Simulation summary

Formula; Space group; System; Functional; EPC constant λ (r2SCAN, SOC-corrected where applicable)
L12 AgCu3; Pm-3m; -; linear response in r²SCAN; 0.16
hexagonal Ru3CrB8; P-6m2; spin-orbit: if heavy; linear response in r²SCAN; 0.27
tetragonal Cd3Ni3Mg2; P4/mmm; spin-orbit: if heavy; linear response in r²SCAN; 0.20